amorphous InGaZnO4, In atom (bonded to 6 O at 2.13 to 2.20 Å), defect-free, quenched sample 7
functional: HSE06 on r2SCAN geometries
remark: such values missed their lab check, which had only other elements; a learned potential made the glass
quadrupole coupling C_Q of ¹¹⁵In: 201 MHz